DFT results

HgZnSeTe (R3m), (11-20) surface, 4.3 Å film by r2SCAN (remark: doubtful: it includes the strain energy of another functional's geometry) -> surface energy 0.19 J m-2
3C-Ag (110) surface, 10.0 Å slab by LDA (remark: doubtful: it includes the strain energy of another functional's geometry) -> surface energy 1.37 J m-2 [measured: Ag (Fm-3m): mean surface energy 1.14 J/m²]
Ta$_{3}$CN$_{2}$ (010) surface (#40), 13.5 Å slab by PBE (remark: doubtful: it includes the strain energy of another functional's geometry) -> surface energy 3.51 J m-2
C49 TiSi$_{2}$ (001) surface (#63), 3.6 Å slab by rVV10 (remark: doubtful: it includes the strain energy of another functional's geometry) -> surface energy 1.73 J m-2
PbSnS$_{2}$ (10$\bar{1}$0) surface (#166), 8.3 Å slab by LDA (remark: doubtful: it includes the strain energy of another functional's geometry) -> surface energy 0.52 J m-2
zincblende BP (110) surface (#216), 11.2 Å slab by PBEsol -> surface energy 2.19 J m-2
PtNiSi$_{2}$ (010) surface (#26), 11.6 Å slab by PET-OMat-S (machine-learned potential) -> surface energy 1.83 J m-2
PtCuAl3 (P3m1), (11-20) surface, 6.3 Å film by SevenNet-0 (machine-learned potential) -> surface energy 0.98 J m-2
scheelite-type PbWO4 (I41/a), (001) surface, 11.9 Å film by PET-MAD-S 1.6 (machine-learned potential) -> surface energy 0.35 J m-2
NaYBi (100) surface (#139), 9.0 Å slab by MACE-MPA-0 (machine-learned potential) -> surface energy 0.60 J m-2
TiBrCl (P4/nmm), (100) surface, 8.8 Å film by SevenNet-l3i5 (machine-learned potential) -> surface energy -0.29 J m-2
NbNiAl2 (I-4m2), (100) surface, 3.8 Å film by PBEsol -> surface energy 1.90 J m-2